When the (0001) surface of α-Ti (space group P63/mmc) (9.2 Å film) is calculated with LDA, the work function is 4.7 eV. Experiment gives it a work function of 4.45 eV (hcp, (0001) face).

We ran PET-OMAD-S (machine-learned potential) on Ge6 Nb1 Ta2 (space group C222) and found that its volume is 16 Å³ per atom.

We ran GGA-PBEsol on Ba1 Nb2 O15 Sr4 Ta2 (space group P3m1) and found that its ρ is 6.601 g/cm^3, its mean nearest-neighbour distance is 2.057 Å, its length of lattice vector a is 5.664 Å, its c-axis lattice parameter is 11.55 Å, its average distance d_avg from Ba to the 12 nearest atoms is 2.896 Å and its average distance d_avg from Sr to the 12 nearest atoms is 2.832 Å.

We ran HSE on a (110)-oriented surface of half-Heusler YPtBi (11.9 Å thick film) (remark: doubtful: the step to a band edge, which was taken from another method's bands, may not hold here) and found that its calculated band-gap energy is 0.2 eV.

When a neutral silicon self-interstitial in Ge1 Si2 Sn1 (space group R3m) (28-atom supercell, referenced to the pure elements) is calculated with GGA-PBE, the ΔEf is 2.4 eV.

We ran GGA-PBEsol on Co1 Cu1 Si4 (space group R-3m) and found that its density of states within about 0.2 eV of the Fermi energy is 0.275 states/eV per atom.

When C1 N1 Ti2 (space group P4/mmm) is calculated with GGA-PBE, the density of states within about 0.4 eV of the Fermi energy is 0.318 states/eV per atom.

We ran GGA-PBE on a (11-20)-oriented surface of Ag1 Cl2 Cu1 (space group P3m1) (3.9 Å thick film) and found that its ionization energy is 5.1 eV.

We ran HSE on Hf1 S2 Se1 Te1 Zr1 (space group C2) and found that its calculated band-gap energy is 1.9 eV.

We ran LDA on Cl substituting for S (site 1 of 2) in 3R-WS2 (space group R3m) (1 in 32) (remark: doubtful: it includes the strain energy of another functional's geometry) and found that its substitution energy is 1.5 eV.

We ran GGA-PBEsol on Pd4 S1 (space group P-421c) and found that its density of states within about 0.2 eV of the Fermi energy is 0.509 states/eV per atom.

When a (0001)-oriented surface of hexagonal NbSi2 (8.8 Å thick film) is calculated with GGA-PBEsol, the density of states within about 0.2 eV of the Fermi energy is 0.762 states/eV per atom.